{"compound": "amorphous MgO₀.₇₃N₀.₁₈/single-layer WSe₂ interface", "method": "r²SCAN", "remark": "a learned potential made the glass; this method failed its lab check", "mass density of the insulator [g cm⁻³]": 2.819, "high-frequency dielectric constant of the insulator": 3.378}